r²SCAN with hybrid band edges run on interface between a-Ti₀.₇Ca₀.₃O₁.₇ and 4H-SiC (remark: a learned potential made the glass; this method failed a lab check: barrier for electrons) finished: conduction band offset of Ti₀.₇Ca₀.₃O₁.₇ with respect to 4H-SiC = -0.352 eV
DFT (r2SCAN) run on monoclinic CrNi₃Pd₄ (space group C2/m, no. 12) finished: volume per atom = 13.3 Å³/atom
r²SCAN + spin-orbit coupling run on rhombohedral Sc₂Fe₃Al (space group R3̄m, no. 166) finished: μ_orb of Fe (spins ∥ c) = 0.052 Bohr magnetons, μ_orb of Fe (spins ∥ a) = 0.044 Bohr magnetons
r²SCAN with HSE06 band edges run on alpha-magnesium pyrovanadate, Mo(V) defect, Wyck. 4e, frac. coords 0.36 0.74 0.03, defect's lowest-energy growth limit (remark: further charges may be stable) finished: formation energy ΔE_f with the Fermi level at the center of the bandgap = -0.12 eV
DFT (r2SCAN) run on alpha-aluminum(III) oxide (space group R3̄c, no. 167), Cl(O)-La(Al) pair finished: lowest energy found at a separation of 3.22 Å relative to the nearest-neighbor pair (charge state +1) = 0.33 eV, lowest energy found at a separation of 3.43 Å relative to the nearest-neighbor pair (charge state +1) = 0.32 eV, lowest energy found at a separation of 3.56 Å relative to the nearest-neighbor pair (charge state +1) = 0.70 eV, lowest energy found at a separation of 3.86 Å relative to the nearest-neighbor pair (charge state +1) = 0.44 eV, lowest energy found at a separation of 4.16 Å relative to the nearest-neighbor pair (charge state +1) = 0.68 eV, lowest energy found at a separation of 4.33 Å relative to the nearest-neighbor pair (charge state +1) = 0.82 eV
DFT (r2SCAN) run on monoclinic potassium lutetium double phosphate (K₃Lu(PO₄)₂) (space group P2₁/m, no. 11), evaluated at temperature T = 300 K finished: 100 × τ_4ph⁻¹/τ_total⁻¹ for heat-carrying modes = 13, percentage contribution of tunneling to thermal conductivity = 25
DFT (r2SCAN) run on hexagonal LaIrAs (space group P6₃/mmc, no. 194) finished: V_zz at the Ir nucleus = 29.0 ×10²¹ V/m², asymmetry parameter η of the Ir EFG tensor = 0.00
r²SCAN+rVV10 run on R-3m Bi(01-12) on Fd-3m Ca2Ta2O7(100) (remark: this method failed a lab check: work of separation) finished: ideal work of separation = 0.26 J/m2
DFT (r2SCAN) run on orthorhombic BaPtZn (space group Pnma, no. 62) finished: V_zz at the Pt nucleus = 15.7 ×10²¹ V/m², asymmetry parameter η of the Pt EFG tensor = 0.29
G0W0 from HSE06 run on YbTe (space group Fm-3m), on the HSE06 structure finished: theoretical smallest direct band-gap energy E_g,dir = 2.41 eV
r²SCAN+rVV10 run on NaAu(CN3S2)2·3H2O (space group P-1) finished: V_zz at the Na nucleus = -0.39 ×10²¹ V/m², V_zz at the Au nucleus = -51.9 ×10²¹ V/m², asymmetry parameter η of the Au EFG tensor = 0.25
DFT (r2SCAN) run on orthorhombic ScMg₂Ir (space group Cmcm, no. 63), 193Ir Mössbauer effect finished: Ir quadrupole splitting = 2.48 mm/s, V_zz at the Ir nucleus = 14.8 ×10²¹ V/m², asymmetry parameter η of the Ir EFG tensor = 0.75
DFT (r2SCAN) run on zinc-blende beryllium selenide (space group F4̄3m, no. 216) (remark: signs depend on the cell's orientation) finished: purely electronic Pockels coefficient r41 = -0.47 pm/V
DFT (r2SCAN) run on rhombohedral Ta₃Sb(PO₄)₆ (space group R3, no. 146) finished: electron Fröhlich parameter α_e = 6.67
r²SCAN with HSE06 band edges run on monoclinic Sr₄AlNbO₈ (space group P2₁/c, no. 14), Ni(Nb) defect, optimal growth conditions for forming the defect finished: formation energy (charge +1, Fermi level at VBM) = 0.32 eV, formation energy (charge 0, Fermi level at VBM) = 1.29 eV, formation energy (charge -1, Fermi level at VBM) = 2.32 eV, formation energy (charge -2, Fermi level at VBM) = 4.94 eV, formation energy (charge -3, Fermi level at VBM) = 7.81 eV
r²SCAN+rVV10 with HSE06 band edges run on single-layer α-In₂Se₃ (tetrahedral In down) in contact with IrTe₂ (remark: this method failed a lab check: a barrier's change between two contacts, against spectra) finished: Φ_Bn = 0.863 eV, Φ_Bp = 0.675 eV
HSE06 + spin-orbit coupling run on InAlP (56.25% In)/InAlP (87.5% In) interface grown on In₀.₅₆₂₅Al₀.₄₃₇₅P(110) finished: conduction band offset of In₀.₈₇₅Al₀.₁₂₅P with respect to In₀.₅₆₂₅Al₀.₄₃₇₅P = -0.240 eV
r²SCAN+rVV10 with HSE06 band edges run on BiITe/BiI₃ bilayer finished: conduction band offset of BiITe with respect to BiI₃ = 0.015 eV
DFT (r2SCAN) run on BaIrIn3 (space group I4mm) finished: Ir quadrupolar coupling constant C_Q (absolute value) = 54.4 MHz, maximum iridium nuclear quadrupole resonance (NQR) frequency = 27.2 MHz
r²SCAN+rVV10 run on monoclinic NiPt₂Te₆ (space group C2/m, no. 12) finished: V_zz at the Pt nucleus = 7.44 ×10²¹ V/m², asymmetry parameter η of the Pt EFG tensor = 0.22
DFT (r2SCAN) run on orthorhombic Mg₂RhIrO₈ (space group Cmmm, no. 65) finished: V_zz at the Ir nucleus = 18.6 ×10²¹ V/m², asymmetry parameter η of the Ir EFG tensor = 0.92, Ir quadrupolar coupling constant C_Q (absolute value) = 368 MHz, maximum iridium nuclear quadrupole resonance (NQR) frequency = 208 MHz
DFT (r2SCAN) run on triclinic Cu₂InAlSe₂S₂ (space group P1, no. 1) finished: rms displacement u_rms of Al along [100] at T = 298 K = 0.097 Å, rms displacement of Al along the b axis at 298 K = 0.097 Å, √⟨u_c²⟩ of Al at 298 K = 0.095 Å, rms displacement u_rms of Se along [100] at T = 298 K = 0.096 Å, rms displacement of Se along the b axis at 298 K = 0.096 Å, √⟨u_c²⟩ of Se at 298 K = 0.099 Å
DFT (r2SCAN) run on Ti2Mn3Al (space group P63/mmc) finished: energy above hull (E_hull) = 50 meV per atom
DFT (r2SCAN) run on tetragonal Mn₂FeAl (space group P4mm, no. 99) finished: Weiss constant θ = -397 K